## one molecule of H2 on a suspended monolayer h-BN membrane lacking one nitrogen atom and the three atoms bonded to it (all 6 pore-rim atoms replaced by oxygen), at the transition state for passing through
r2SCAN+rVV10 results
H-H bond length in the molecule: 0.735 Å
average in-plane displacement of the opening's nearest atoms away from the guest: 0.01 Å
maximum displacement magnitude u_max among sheet atoms: 0.05 Å
deformation energy E_def of the sheet: 0.01 eV
magnetic moment from the integrated net spin density: 0.00 Bohr magnetons